At the r2SCAN level, ordered In0.5Al0.5Se0.25S0.75 (Cm, no. 8) (Cm ordered phase, 40% dissimilar pairs) shows a V/N of 26.7 Å3/atom.